DFT results

Formula & Symmetry & Case & Method & Result \\
\hline
gaseous SF3Br⁺ & - & doublet, cation of: bromotrifluorosulfur & ωB97X-D3(BJ) & Br Hirshfeld spin population 1.00 \\
hafnium zirconate & Pc & vacant O site, at an O site coordinated by 2 Hf and 2 Zr (mean distance 2.19 Å), magnetic moment 0 μB in charge state 0 and 1 μB in charge state -1, metastable configuration in charge state 0 & DD-r2SCAN & mass-weighted displacement ΔQ between charge states 0 and -1 2.22 amu^½ Å; max. atomic displacement, 0/-1 0.13 angstrom \\